Calculated properties

- SrCd<sub>2</sub>TeO<sub>6</sub> (R-3): r2SCAN meta-GGA (remark: doubtful) directionally averaged hole effective mass (harmonic mean) 3.119 m₀
- ScIn<sub>2</sub>N<sub>3</sub> (P-3m1): DFT (PBEsol) directionally averaged hole effective mass (harmonic mean) 0.404 m₀, Hill shear modulus 109.9 GPa, aggregate Young's modulus Y (VRH) 276.4 GPa, stiffness matrix element C11 364.6 GPa, stiffness matrix element C12 112.5 GPa